Simulation summary

| crystal | symmetry | case | method | electrical resistivity ρ of the paramagnetic phase at 600 K from DMFT [micro-ohm cm] |
|---|---|---|---|---|
| trigonal MnCo$_{3}$Ge$_{2}$ | P-3m1, #164 | j: 0.2, double counting: fixed, bands: r2scan, kelvin: 600 | r²SCAN+DMFT at 600 K with J = 0.2 eV and a fixed double counting, paramagnetic, with an assumed rate for phonons | 116 |